First-principles data

According to rev-vdW-DF2, the reaction Ru(CF3C(O)CC(CF3)O)(hfac)(CO)2* → Ru(hfac)(CO)2* + CF3C(O)CC(CF3)O* on Ru(0001) (hfac: hexafluoroacetylacetonate) (remark: close to its periodic image, so may depend on the cell's size) has a length of the breaking Ru-O bond in the transition state of 3.07 angstrom, a ν_imag of the transition state (magnitude, slab frozen) of 42 1/cm, a transition-state net Bader charge of the adsorbate of -2.35 e and a ZPE correction to the forward barrier of 0.00 eV.